formula & system & functional & remark & thermochemical onset at 0 K [eV] \\
\hline
e + BHBr → Br + BH+ + 2e (dissociative ionization, gas phase) & - & CCSD(T)//ωB97X-D3(BJ) & not checked against measurements & 13.27 \\
the gas-phase ion-pair formation e⁻ + ZrCl3(OSiMe3) → ZrCl3⁻ + OSiMe3⁺ (rearranged) + e⁻ & - & B2GP-PLYP-D3(BJ)//ωB97X-D3(BJ) & not checked against measurements; a ground state's spin is unsure; spin-contaminated & 10.57 \\
process FeH(g) + e⁻ → Fe(g) + H⁺(g) + 2e⁻ & - & B2GP-PLYP-D3(BJ)//ωB97X-D3(BJ) & not checked against measurements; spin-contaminated & 15.09 \\
the gas-phase ion-pair formation e⁻ + iPrCp → C8H10⁺ (SMILES CC(C)C1=CC=C[C]1) (rearranged) + H⁻ + e⁻ & parent molecule: isopropylcyclopentadienyl radical & CCSD(T)//ωB97X-D3(BJ) & not checked against measurements & 11.38 \\
gas-phase ion-pair formation e⁻ + AlCl2(StBu) → AlCl(StBu)⁺ (rearranged) + Cl⁻ + e⁻ & - & r2SCAN-D4//ωB97X-D3(BJ) & not checked against measurements & 8.01 \\
gas-phase dissociative electron attachment e⁻ + SiF4(PMe3) → SiF4⁻ + PMe3 & - & PBE0-D3(BJ)//ωB97X-D3(BJ) & not checked against measurements & 0.54 \\
gas-phase dissociative ionization e⁻ + SiH2(OSiMe3) → SiH2 + OSiMe3⁺ (rearranged) + 2 e⁻ & - & CCSD(T)//ωB97X-D3(BJ) & not checked against measurements & 10.54 \\
the gas-phase dissociative ionization e⁻ + GaCl(NMe2) → Ga(NMe2) + Cl⁺ + 2 e⁻ & - & B2GP-PLYP-D3(BJ)//ωB97X-D3(BJ) & not checked against measurements & 15.35 \\